DFT (r2SCAN) run on TaMn₄Al₃ (space group P4/mmm, no. 123), (110) surface, t_film = 10.6 Å finished: density of states within about 0.2 eV of the Fermi level = 0.622 states/eV per atom, spin polarisation near the Fermi level = -27.47 %, largest spin moment on one atom = 3.735 μB
DFT (PBEsol) run on Ta₂Ru₃IrAl₂ (space group P4mm, no. 99), (110) surface, t_film = 4.3 Å finished: density of states within about 0.2 eV of the Fermi level = 0.759 states/eV per atom
r²SCAN+D3(BJ)-ATM run on Hf2Ti2VSe10 (space group C2/m), sheet, 2 layers finished: density of states within about 0.2 eV of the Fermi level = 0.263 states/eV per atom, spin polarisation near the Fermi level = 60.75 %, largest spin moment on one atom = 1.443 μB
DFT (PBEsol) run on W₄Ni₉ (space group R3̄m, no. 166), (101̄1) surface, t_film = 7.9 Å finished: density of states within about 0.2 eV of the Fermi level = 1.210 states/eV per atom
BEEF-vdW run on LuSn₂ (space group Cmcm, no. 63) finished: density of states within about 0.2 eV of the Fermi level = 0.421 states/eV per atom
DFT (r2SCAN) run on Pd6Cu2Ge (space group P-62m), (10-10) surface, 18.8 Å film finished: density of states within about 0.2 eV of the Fermi level = 0.431 states/eV per atom
HSE12 run on Zr₅In₃ (space group Fmmm, no. 69) finished: density of states within about 0.2 eV of the Fermi level = 0.665 states/eV per atom
DFT (r2SCAN) run on AuCuSn₂ (space group R3̄, no. 148), (112̄0) surface, t_film = 11.0 Å finished: density of states within about 0.2 eV of the Fermi level = 0.411 states/eV per atom
LDA+SOC run on Co₃Ge₂ (space group R3̄m, no. 166) finished: density of states within about 0.2 eV of the Fermi level = 1.188 states/eV per atom, largest spin moment on one atom = 0.175 μB, largest orbital moment on one atom, in size = 0.006 μB
hybrid DFT (HSE06) run on La₆AlSb₂, (10-10) film, thickness t ≈ 7 Å (ordered-cell indices), Y substitution at the outermost La sites finished: density of states within about 0.2 eV of the Fermi level = 1.391 states/eV per atom
DFT (LDA) run on BaAu2SnSb (space group I-4m2) finished: density of states within about 0.2 eV of the Fermi level = 0.366 states/eV per atom
BLYP run on TaRh₂Zn (space group I4/mmm, no. 139) finished: density of states within about 0.2 eV of the Fermi level = 0.327 states/eV per atom, mean Fermi velocity = 6.076 10⁵ m/s
r²SCAN+SOC run on Y₃AuAl₃Ge₂ (space group P6̄2m, no. 189), (101̄0) surface, t_film = 18.1 Å finished: density of states within about 0.2 eV of the Fermi level = 0.422 states/eV per atom
DFT (LDA) run on Ru₃Ir₂Co (space group P3̄m1, no. 164), (101̄0) surface, t_film = 6.9 Å finished: density of states within about 0.2 eV of the Fermi level = 1.426 states/eV per atom, spin polarisation near the Fermi level = -1.59 %, largest spin moment on one atom = 1.295 μB
DFT (PBEsol) run on Zr₂Ni₇ (space group C2/m, no. 12), (001) surface, t_film = 11.9 Å finished: density of states within about 0.2 eV of the Fermi level = 1.115 states/eV per atom
OFR2 run on Sc2Pt2Ga3Al (space group Cm) finished: density of states within about 0.2 eV of the Fermi level = 0.371 states/eV per atom
DFT (PBEsol) run on Ta₂W₂VC₅ (space group I4/mmm, no. 139), (110) surface, t_film = 4.4 Å finished: density of states within about 0.2 eV of the Fermi level = 0.626 states/eV per atom
hybrid DFT (HSE06) run on Mg3Ir2PdIn3, (10-10) film, about 13 Å thick (on the ordered crystal's own axes), with Hg for the outermost In finished: density of states within about 0.2 eV of the Fermi level = 0.357 states/eV per atom
DFT (PBEsol) run on BaCo₂N₂, (101) film, thickness t ≈ 8 Å (ordered-cell indices), Fe substitution at the outermost Co sites finished: density of states within about 0.2 eV of the Fermi level = 0.577 states/eV per atom, spin polarisation near the Fermi level = -19.33 %, largest spin moment on one atom = 1.099 μB
SOGGA run on Cr₅Ir (space group P4/mmm, no. 123), (110) surface, t_film = 4.0 Å finished: density of states within about 0.2 eV of the Fermi level = 1.174 states/eV per atom, largest spin moment on one atom = 0.003 μB
r²SCAN+D3(BJ)-ATM+SOC run on Sc₄TiSb₅ (space group I4/mmm, no. 139), (110) surface, t_film = 11.5 Å finished: density of states within about 0.2 eV of the Fermi level = 0.378 states/eV per atom
DFT (LDA) run on Pt₃In (space group P6₃/mmc, no. 194), (0001) surface, t_film = 11.5 Å finished: density of states within about 0.2 eV of the Fermi level = 0.936 states/eV per atom
hybrid DFT (HSE06) run on Ti₄Ru₅Si (space group P4/mmm, no. 123) finished: density of states within about 0.2 eV of the Fermi level = 0.118 states/eV per atom
hybrid DFT (HSE06) run on IrIn2 (space group Fm-3m), (110) surface, 11.2 Å film (remark: doubtful) finished: density of states within about 0.2 eV of the Fermi level = 0.369 states/eV per atom